DFT results

Within DD-PBE0, Ta3NaRb2O9 (P-3m1, no. 164) (in the K2NaTa3O9 lattice) is found to have a calculated E_g (direct) of 3.879 eV.